DFT results

crystal, symmetry, functional, result
Al7Fe5Sc, Imm2, r2SCAN meta-GGA, elastic constant (C44) 66.4 GPa; elastic constant (C55) 65.5 GPa; elastic constant (C66) 78.3 GPa
SrSiAs2, I-42d, r²SCAN+rVV10, elastic constant (C11) 124 GPa; elastic constant (C12) 47.9 GPa; elastic constant (C13) 33.3 GPa; elastic constant (C33) 50.6 GPa; elastic constant (C44) 22.9 GPa; elastic constant (C66) 16.0 GPa